Calculated properties

single Ni impurity atom in H-free SiOC glass with 9% C, in the 0 charge state, mean over the most stable site of each cell
functional: r2SCAN meta-GGA
remark: not checked against measurements; the glass is a bond-switching model
incorporation energy with respect to bulk Ni: 2.01 eV
solution energy relative to a free Ni atom: -2.58 eV

TiSi2 (space group Cmcm), Ag on Ti's site
functional: PBEsol on r2SCAN geometries
remark: not checked against measurements
dissolution energy of Ag with elemental bulk Ag and Ti as reference states: 4.52 eV

single Rh impurity atom in H-free SiOC glass with 9% C, in the 0 charge state, mean over the most stable site of each cell
functional: PBEsol on r2SCAN geometries
remark: not checked against measurements; the glass is a bond-switching model
incorporation energy with respect to bulk Rh: 2.92 eV
solution energy relative to a free Rh atom: -3.75 eV

Mn_i in a-SiCN:H ([H] = 39 at.%), in the 0 charge state, mean over the most stable site of each cell
functional: HSE06 on r2SCAN geometries
remark: not checked against measurements; the glass is a bond-switching model; the glass settled further in some cells
solution energy relative to a free Mn atom: -1.65 eV

ZrN (space group Fm-3m), S trapped at a vacancy of N, S next to 6 Zr, including the vacancy's formation, S taken from S2 gas, removed N referred to the pure element
functional: r2SCAN+rVV10 on rescaled r2SCAN geometries
remark: not checked against measurements
E_sol (no ZPE): 1.95 eV
impurity solution energy after r2SCAN zero-point correction: 2.01 eV

NbC (space group Fm-3m, No. 225), K_{Nb}
functional: optB86b-vdW on r2SCAN geometries
remark: not checked against measurements; may not be converged with the cell's size
dissolution energy of K with elemental bulk K and Nb as reference states: 6.90 eV

MoC (space group P-6m2, No. 187), Pd_{Mo}
functional: optB86b-vdW on r2SCAN geometries
remark: not checked against measurements
dissolution energy of Pd with elemental bulk Pd and Mo as reference states: 3.17 eV

RhSi (space group Pnma), K on Rh's site
functional: optB86b-vdW on r2SCAN geometries
remark: not checked against measurements
dissolution energy of K with elemental bulk K and Rh as reference states: 5.64 eV

IrSi (space group Pnma, No. 62), Mg_{Ir}
functional: optB86b-vdW on r2SCAN geometries
remark: not checked against measurements
dissolution energy of Mg with elemental bulk Mg and Ir as reference states: 0.54 eV

Ni3Si (space group Pm-3m, No. 221), Ag_{Si}
functional: optB86b-vdW on r2SCAN geometries
remark: not checked against measurements
dissolution energy of Ag with elemental bulk Ag and Si as reference states: 3.24 eV

TiRu (space group Pm-3m, No. 221), F bound to the Ti vacancy, F with 1 Ru and 4 Ti neighbors, one Ru having left its site to become an antisite on the Ti sublattice, including vacancy formation, F and Ti chemical potentials from gaseous F2 and pure Ti
functional: r2SCAN meta-GGA
remark: not checked against measurements
E_sol (no ZPE): 2.23 eV
heat of solution with zero-point correction: 2.25 eV

amorphous LaAlO3 with one added Ag atom, in the 0 charge state, mean over the most stable site of each cell
functional: r2SCAN meta-GGA
remark: not checked against measurements; a learned potential made the glass
incorporation energy with respect to bulk Ag: 2.59 eV
solution energy relative to a free Ag atom: -0.28 eV

W2C (space group P-31m, No. 162), Cl bound to the W vacancy, Cl at W vacancy, 3 W and 5 C neighbours, host C displaced off lattice sites, vacancy formation included, Cl from HCl releasing H2, elemental W reference
functional: PBEsol on rescaled r2SCAN geometries
remark: not checked against measurements
E_sol (no ZPE): 4.01 eV
impurity solution energy after r2SCAN zero-point correction: 4.03 eV

Ru2Al3 (space group I4/mmm), interstitial S, most stable site, S next to 2 Al and 4 Ru, S taken from H2S with release of H2
functional: PBEsol on rescaled r2SCAN geometries
remark: not checked against measurements
E_sol (no ZPE): 2.12 eV
impurity solution energy after r2SCAN zero-point correction: 2.07 eV

amorphous SiO_x (x = 1.5) in a supercell of composition Si44O66, one HF molecule, most favorable site in one cell, center to nearest glass atom 2.51 Å before insertion, shortest contact after insertion 1.59 Å for H–O
functional: r2SCAN+rVV10
remark: not checked against measurements; the glass is a bond-switching model
dissolution energy (referenced to the free gas, negative if favorable): -0.59 eV
zero-point energy (ZPE) contribution to the energy of solution: 0.08 eV

amorphous MgSiO3 network, one Kr atom, most favorable site in one cell, center to nearest glass atom 2.69 Å before insertion, shortest contact after insertion 2.85 Å for Kr–O
functional: PBE0-D3(BJ) on r2SCAN+rVV10 geometries
remark: not checked against measurements; a learned potential made the glass; bonds of the glass change; counted from a lower form of the glass
dissolution energy (referenced to the free gas, negative if favorable): 0.00 eV

ZrB2 (space group P6/mmm, No. 191), Mg_{Zr}, Δμi ≤ 0 and vacancy E_f ≥ 0 as the only bounds on the rich limits, no limits from other compounds
functional: r2SCAN meta-GGA
remark: not checked against measurements; may not be converged with the cell's size
defect formation energy of dissolved Mg, Zr-rich chemical potentials, bulk Mg reference: 2.71 eV
defect formation energy of dissolved Mg, B-rich chemical potentials, bulk Mg reference: -0.49 eV

Au_i in a-SiCN:H ([H] = 39 at.%), in the 0 charge state, mean over the most stable site of each cell
functional: PBEsol on r2SCAN geometries
remark: not checked against measurements; the glass is a bond-switching model; charge or spin leaves the guest in some cells; this method may prefer other sites
incorporation energy with respect to bulk Au: 1.89 eV
solution energy relative to a free Au atom: -1.85 eV

WC (space group P-6m2), Ti on W's site
functional: PBEsol on r2SCAN geometries
remark: not checked against measurements; may not be converged with the cell's size
dissolution energy of Ti with elemental bulk Ti and W as reference states: 0.16 eV

an extra Ca atom in amorphous Al3O3N, charge 0, mean over cells' lowest sites
functional: r2SCAN+rVV10 on r2SCAN geometries
remark: not checked against measurements; a learned potential made the glass
incorporation energy with respect to bulk Ca: -0.18 eV
solution energy relative to a free Ca atom: -2.42 eV

Ta2C (space group P-3m1, No. 164), Cl bound to the C vacancy, vacancy creation plus Cl insertion beside 6 Ta, HCl dissociating to supply Cl and give off H2, removed C at the pure element's chemical potential
functional: r2SCAN+rVV10 on rescaled r2SCAN geometries
remark: not checked against measurements
E_sol (no ZPE): 5.43 eV
impurity solution energy after r2SCAN zero-point correction: 5.46 eV

TaN (space group P-6m2, No. 187), Cd_{N}
functional: r2SCAN meta-GGA
remark: not checked against measurements; a structure wasn't relaxed in its final electronic state; may not be converged with the cell's size
solution energy of Cd relative to bulk Cd and N2: 14.03 eV

WSi2 (space group I4/mmm, No. 139), Ga_{i}
functional: PBEsol on r2SCAN geometries
remark: not checked against measurements; may not be converged with the cell's size; a lower, disordered structure isn't counted; it pushes an atom of Si off its site
E_sol(Ga) vs. bulk Ga: 6.35 eV

interstitial Ir atom in normal-density a-SiO2 generated by bond switching, in charge state -1, EF = (E_VBM + E_CBM)/2, averaged over the most favourable site per cell
functional: PBEsol on r2SCAN geometries
remark: not checked against measurements; the glass is a bond-switching model
incorporation energy with respect to bulk Ir: 5.71 eV
solution energy relative to a free Ir atom: -2.66 eV